Simulation summary

We ran r2SCAN+U on MnSr2TeO6 (I4/m) and found that its largest atom-resolved magnetic moment is 4.18 Bohr magnetons, its magnetic polarization J is 0.00 T and its FM stabilisation energy against the most favourable competing order is -33 meV per magnetic atom.
We ran r2SCAN+U on CoFeVO5 (C2/m) and found that its calculated energy band gap is 1.88 eV.
We ran r2SCAN on BeNi (Pm-3m) (remark: the magnetic order is undecided) and found that its largest atom-resolved magnetic moment is 0.08 Bohr magnetons, its magnetic polarization J is 0.05 T, its magnitude of the spin polarisation P at the Fermi energy is 31 % and its FM stabilisation energy against the most favourable competing order is 0.6 meV per magnetic atom.
We ran r2SCAN on Mn2CsSb2 (Pmmn) and found that its V/N is 32.2 A^3/atom.
When SrSc2ThO6 (Pmc21) (temperature: 2400) is calculated with PET-MAD, the average linear CTE (300–2400 K, MD with a universal MLIP) is 13.0 ppm/K.
When BaCu8As4 (I4/m) is calculated with PBE, the ρ is 7.13 g/cm³, the decomposition energy ΔEd (compound minus competing phases) is -12 meV per atom, the energy of cohesion is 3.45 eV per atom and the electronic density of states at the Fermi level N(EF) is 0.32 per eV per atom.
We ran r2SCAN on Ba7Sb2 (P4/mmm) (NM calculation) and found that its ρ is 4.30 g/cm³, its energy of cohesion is 2.84 eV per atom and its electronic density of states at the Fermi level N(EF) is 0.803 per eV per atom.
When VCo4CdO8 (Cm) is calculated with r2SCAN+U (remark: the magnetic order is undecided), the largest atom-resolved magnetic moment is 2.48 Bohr magnetons and the magnetic polarization J is 0.08 T.